Simulation summary

With PET-OMat-S (machine-learned potential), we obtain for a sheet of Ga6Te5S (remark: doubtful: the cell and its end members may not have kept one structure) an energy of mixing from GaS and GaTe as such sheets of 12.78 meV/atom.